Computed values

According to r2SCAN+rVV10//rev-vdW-DF2, adsorbed HCHO → adsorbed HCO + adsorbed H on Rh(111) bearing 2.5 Me-amd ligands per nm² (1.57 nm² cell, Me-amd: N,N'-dimethylacetamidinate) (remark: not checked against measurements; the slab's lower magnetic state isn't used) has a reaction energy at infinite separation of the adsorbed species of -0.61 eV.

At the rev-vdW-DF2//r2SCAN+rVV10 level, the reaction N-H* + N-Zr(NMe2)3* → (N)2Zr(NMe2)2* + HNMe2 (later ligand exchange; following N-H* + Zr(NMe2)4 → N-Zr(NMe2)3* + HNMe2; the grafted Zr is bonded to one NH and one NH2 of the surface) on NH₂/NH-terminated β-Si₃N₄(0001) (6.0 and 6.0 nm⁻², respectively) (1.50 nm² supercell) (remark: not checked against measurements; may be largely strain) shows a reaction energy to the separated products of 0.65 eV, a reaction energy to the adsorbed products, before desorption of 0.01 eV and a gaseous product desorption energy of 0.64 eV.

At the RPBE//rev-vdW-DF2 level, bond scission in CCHCHCHC* yielding CCHCCHC* + H* on Si-terminated TiSi(210) (axes chosen so that b < c < a) (remark: not checked against measurements) shows a reaction energy at infinite separation of the adsorbed species of 0.52 eV.

At the RPBE//rev-vdW-DF2 level, the cleavage of CH₃N(CH₂)CH₂* into CH₂N(CH₂)CH₂* and H* on Al/Cu-terminated η2-CuAl(001) (setting with b shortest and a longest) (remark: not checked against measurements) shows a reaction energy at infinite separation of the adsorbed species of 0.70 eV.

At the rev-vdW-DF2 level, the reaction Si2H6* → SiH3SiH2* + H* on Co/Si-terminated CoSi(100) precovered with 1.9 (Cp) per nm² (1.56 nm² cell) (remark: not checked against measurements; it may split as it lands) shows a reaction energy at infinite separation of the adsorbed species of -0.49 eV.

At the rev-vdW-DF2//r2SCAN+rVV10 level, the reaction O-Hf(NMe2)3* + O → O-HfO(NMe2)2* + NMe2 (ligand's substitution by a radical; following O-H* + Hf(NMe2)4 → O-Hf(NMe2)3* + HNMe2; the grafted Hf is bonded to two O of the surface) on hydroxylated monoclinic HfO₂(1̄11) surface with terminal and bridging OH densities of 2.3 and 2.3 nm⁻², respectively (1.31 nm² surface cell) (remark: not checked against measurements) shows an energy of the separated products relative to the separated reactants of -1.18 eV.

According to ωB97M-V//r2SCAN+rVV10, the reaction O-H* + Ti(OiPr)4 → O-Ti(OiPr)3* + iPrOH (first ligand exchange) on chlorinated α-Al2O3(0001), with 5.1 terminal Cl and 5.1 bridging OH per nm² (1.37 nm² cell) (remark: not checked against measurements) has an energy of the separated products relative to the separated reactants of -0.58 eV, an energy change from the separated reactants to the separated products, at the energetically preferred site found of -0.72 eV, a reaction energy to the adsorbed product state, referenced to the separated reactants, before desorption of -1.03 eV and a product desorption energy of 0.44 eV.

According to optB88-vdW//rev-vdW-DF2, the reaction Si2H6* → 2 SiH3* on Ni/Si-terminated NiSi(111) precovered with 1.9 Me-amd per nm² (1.54 nm² cell, Me-amd: N,N'-dimethylacetamidinate) (remark: not checked against measurements; an adsorbed state may be short-lived; the layer rearranges into a higher form than its reference, and a lower one may exist; the search may have missed a lower arrangement of the layer) has a reaction energy at infinite separation of the adsorbed species of -0.94 eV.

According to rev-vdW-DF2, bromine-assisted abstraction CH₃OH* + Br* → CH₃O* + HBr* on Mo(321) precovered with 6.3 Br per nm² (surface cell area 1.11 nm²) (remark: not checked against measurements) has a reaction energy at infinite separation of the adsorbed species of 0.69 eV.

According to rev-vdW-DF2, the reaction Al(CH₃)₃Cl* + RuCl(CO)₃* → Ru(CH₃)Cl(CO)₃* + Al(CH₃)₂Cl* on the Al/Ru-terminated RuAl(110) surface (remark: this method puts whole depositions too far uphill) has a reaction energy at infinite separation of the adsorbed species of -1.09 eV.

According to rev-vdW-DF2 on r2SCAN+rVV10 geometries, the reaction Si-O + HCl → Si-Cl + H-O of one molecule with one Si-O bond in densified vitreous SiO₂ (attack on the Si of an SiO4 unit at one 1.64 Å bond chosen for a low saddle point, leaving O shared by 2 Si with a bridging angle of 133°) (remark: the same calculation in r2SCAN+rVV10 missed its lab check on reaction energies; the glass is a bond-switching model) has a net reaction energy E_rxn (reference: molecule in vacuum and empty glass matrix, negative values favorable) of 0.55 eV.

At the RPBE//r2SCAN+rVV10 level, the reaction O-H* + ZrCl4 → O-ZrCl3* + HCl (first ligand exchange) on hydroxylated β-Ga₂O₃(010) surface (5.8 terminal OH nm⁻², 5.8 bridging OH nm⁻²) (1.37 nm² surface cell) (remark: not checked against measurements) shows an energy change from the separated reactants to the separated products, at the energetically preferred site found of -0.54 eV.

At the r2SCAN+rVV10//rev-vdW-DF2 level, AlHCl₂* → AlCl₂* + H* on Al/Cu-terminated θ-CuAl₂(101) (remark: this method puts whole depositions too far uphill) shows a reaction energy at infinite separation of the adsorbed species of -0.29 eV.

At the optB88-vdW//rev-vdW-DF2 level, the bond scission step Si(CH₃)₃(OC(CH₃)(CHC(CH₃)(O)))(ad) → Si(CH₃)₂(OC(CH₃)(CHC(CH₃)(O)))(ad) + CH₃(ad) at the (111) face of Pt (remark: not checked against measurements) shows a reaction energy at infinite separation of the adsorbed species of -1.05 eV.

According to rev-vdW-DF2, the elementary step AlH(CH₃)₂* → Al(CH₃)₂* + H* on IrAl(110) (Al/Ir termination, Cl precoverage 7.8 nm⁻²) (surface cell area 1.02 nm²) (remark: this method puts whole depositions too far uphill; an adsorbed state may be short-lived; it may split as it lands) has a reaction energy at infinite separation of the adsorbed species of -0.58 eV.

According to optB88-vdW//rev-vdW-DF2, the reaction Ir(MeCp)(cod)* → Ir(cyclo[CCH2CH2CHCHCH2CH2CH])(MeCp)* + H* on Ir(111) precovered with 3.7 N per nm² (1.61 nm² cell, cod: 1,5-cyclooctadiene) (remark: this method puts whole depositions too far uphill; an adsorbate's ring lies on the surface, and has nearly left its metal) has a reaction energy at infinite separation of the adsorbed species of -1.69 eV.